Simulation summary

According to optPBE-vdW, Sn2PtWS3Se5 (Pm) (remark: doubtful: the cell and its end members may not have kept one structure) has an alloy formation enthalpy from the Pm parent compounds Sn2Pt2S3Se5 and Sn2W2S3Se5 of 48.97 meV/atom.